Computed values

Q: What does r2SCAN give for a C adatom with one dangling bond and three Si back-bonds, positioned over a second-layer C, near the 4H-SiC/SiO2 interface on the polar faces (0.5 Å into the amorphous SiO2 from interface 1, the Si face, (0001), of 4H-SiC against SiO2, total charge 0, reaction: among the atoms of C• + H2O, a step that breaks Si-C and O-H and forms C-H) (remark: one path at one site in one model; a more direct path may be much lower; not checked against measurements)?
A: The energy of the transition state with respect to the neutral dangling bond plus free H2O is -0.05 eV.

Q: What does HSE06 give for an unsaturated bond on a Si atom bonded to three other Si atoms, close to the interface of SiO2 on Si(001), model 3 (0.8 Å into the Si from interface 2, total charge 0, reaction: Si• + H2O → Si-OH + H) (remark: one path at one site in one model; the bonds that change differ from those named; the released atom ends up bonded, not free; not checked against measurements)?
A: The energy of the transition state with respect to the neutral dangling bond plus free H2O is 1.05 eV.

Task: estimate the HISS result for a near-interface Si dangling bond with three O back-bonds at SiO2/Si-strained Si0.75Ge0.25(110) (4.3 Å into the amorphous SiO2 from interface 2, total charge 0, reaction: Si• + H2O → Si-OH + H) (remark: one path at one site in one model; an end point may not be fully relaxed; r2SCAN's zero-point terms may not suit the hybrids; not checked against measurements).
Answer: energy of the transition state with respect to the neutral dangling bond plus free H2O 0.36 eV

Task: estimate the LC-ωPBE result for a threefold-coordinated Ge atom with three O neighbors and a dangling bond in the vicinity of the nitrided-GeO2/Ge(001) interface (5.1 Å into the amorphous GeO2 from interface 1, total charge 0, reaction: Ge• + H2O → Ge-OH + H) (remark: one path at one site in one model; the released atom ends up bonded, not free; an end point may not be fully relaxed; more than one step, with one saddle converged; not checked against measurements).
Answer: energy of the transition state with respect to the neutral dangling bond plus free H2O 1.57 eV